DFT results

r2SCAN+rVV10 gives MgSbF₅ in P2₁/c a bulk modulus B of 50 GPa. DFT-r2SCAN gives Y₂Zn₃Ge in Pmc2₁ a bulk modulus B of 81 GPa. r2SCAN+rVV10 gives Hg3Se2S in Cc a bulk modulus B of 56 GPa. DFT-r2SCAN gives Ta₁₁Ir₄ in P4₂/mnm a bulk modulus B of 259 GPa. DFT-r2SCAN predicts that CrCu48Sn15 in Fmm2 has a bulk modulus B of 124 GPa. r2SCAN+rVV10 gives SrP₃ in C2/m a bulk modulus B of 54 GPa. r2SCAN+U predicts that Cu₁₅Mg₈GeO₃₂ in P1 has a bulk modulus B of 90 GPa. r2SCAN+rVV10 gives Cs2PdBi2 in Cmcm a bulk modulus B of 17 GPa. r2SCAN+U predicts that AgTaWO₆ in R3 has a bulk modulus B of 141 GPa. DFT-r2SCAN predicts that Y₇Rh₂Te₂ in Imm2 has a bulk modulus B of 65 GPa. DFT-r2SCAN gives BaAuO2 in C2/m a bulk modulus B of 82 GPa. r2SCAN+rVV10 gives AgS₂ in Pa3̄ a bulk modulus B of 71 GPa. r2SCAN+D4 gives AgBi₄Te₆I in P3m1 (non-spin-polarized) a bulk modulus B of 25 GPa. DFT-r2SCAN predicts that BaLa2O4 in Fd-3m has a bulk modulus B of 93 GPa. DFT-r2SCAN predicts that CrVO4-type TlPO₄ has a bulk modulus B of 75 GPa. r2SCAN+U gives sigma-Ni₂P₂O₇ a bulk modulus B of 137 GPa.